DFT results

DFT-r2SCAN gives an O atom (bonded to 1 Ga and 3 Zn; 3.30 Å from the defect) at interstitial H (charge -1; as a hydroxyl; nearest metals Zn at 2.4 Å, Ga at 2.5 Å, Ga at 2.6 Å, Zn at 2.6 Å and Ga at 2.9 Å) in amorphous gallium-zinc oxide (1:1 Ga:Zn) (remark: not checked against measurements; a learned potential made the glass; metals trap two of the electrons; without the cell's charged background, about 0.2 eV higher per unit of positive charge; with the core hole its sign may differ) an initial-state contribution to the O 1s binding energy shift from the average over O atoms in the defect-free film of 0.63 eV and an initial-state oxygen 1s core-electron binding energy minus that of the same atom without the defect of 0.05 eV.